Compound; Symmetry; Case; Method; Remark; Result
Ba4SeS3; Cmmm; interstitial Se, in the growth that favours it most; r2SCAN+rVV10 with HSE06 band edges; -; formation energy (E_F = E_g/2) 1.66 eV
vulcanite CuTe; -; (001) slab, terminated by Te over Cu; r2SCAN+rVV10; -; outward displacement of the outermost Te atoms relative to the slab centre 0.01 Å
In2O(PO4); P-1; (10-2) surface, ending in O over O and O, from the bulk band edges; HSE06; -; ionisation energy 7.05 eV
Sc3RuZn2; P4/mmm; (001) surface, ending in Zn over Sc and Zn; r2SCAN; -; WF 4.15 eV
Cd2SeS; P3m1, #156; Cr_{Cd} defect, Wyckoff position 1b at (1/3, 2/3, 0.48); r2SCAN+rVV10 with HSE06 band edges; -; "(2+/+) CTL above the VBM 0.08 eV; (2+/+) CTL below the CBM 1.66 eV; (+/0) CTL above the VBM 0.92 eV; (+/0) CTL below the CBM 0.81 eV"
BaGeSiS4; P2_1/m, #11; K_{Ba} defect; r2SCAN+rVV10 with HSE06 band edges; further charges may be stable; "unpaired electron number in the q = 0 state 1; unpaired electron number in the q = -1 state 0.00"
PrZnSbO; P4/nmm, #129; (101) slab, terminated by Pr over ZnO, from the bulk band edges; HSE06; 4f levels left out; ionisation energy 2.98 eV
rhombohedral LaAlO3; R-3c; Ca on La's site next to a vacancy of La; HSE06; Ca_La–v_La(-4) may not be converged; E_b (positive = bound) for Ca_{La}⁻ + Vac_{La}³⁻ → (Ca_{La}–Vac_{La})⁴⁻ -0.42 eV
Li2ZnSnSe4; Pc, #7; Vac_{Li} defect, 2a position (0.25, 0.34, 0.76), optimal growth conditions for forming this defect; r2SCAN with HSE06 band edges; further charges may be stable; formation energy (E_F = E_g/2) 0.54 eV
Sr2SnS4; Ama2; Sr on Sn's site; r2SCAN+rVV10 with HSE06 band edges; -; "zero-phonon line for electron capture in charge state +2 2.22 eV; Franck-Condon shift d_FC for capture of an electron by a center of charge +2 1.51 eV; ⟨ħω⟩ (e⁻ capture, initial q = +2) 34 meV; Huang–Rhys factor (lower bound) for electron capture in the +2 charge state 45.0; classical barrier for electron capture by multiphonon emission at a center of charge +2 0.08 eV; luminescence band maximum for radiative capture of an electron by the defect with charge +2 0.71 eV"
Cu2CdSiTe2Se2; Fmm2, #42; Vac_{Cu} defect; HSE06; -; "(0/−) CTL above the VBM 0.04 eV; (0/−) CTL below the CBM 1.14 eV"
HfZrO4; Pc, #7; Mg_{Hf}–Si_{Hf} pair, chemically ordered alloy; r2SCAN; -; E_b (positive = bound) for Mg_{Hf}²⁻ + Si_{Hf}⁰ → (Mg_{Hf}–Si_{Hf})²⁻ 0.54 eV
MnV2Cl6; C2/m, #12; -; r2SCAN+U+rVV10; -; "E above hull 1 meV atom⁻¹; mass per unit volume 3.10 g/cc"
Ga3AlN4; Cm, #8; H_{i} defect; r2SCAN with HSE06 band edges; -; "(+/−) CTL above the VBM 2.78 eV; (+/−) CTL below the CBM 0.95 eV"
MgZnTeSe; R3m, #160; H_{i} defect, at the chemical potential limit most favorable to the defect; r2SCAN+rVV10 with HSE06 band edges; -; formation energy (E_F = E_g/2) 1.72 eV
RuPdAl2; P4/mmm; (001) surface, ending in half a plane of Pd over Al; r2SCAN; -; surface formation energy 2.10 J/m²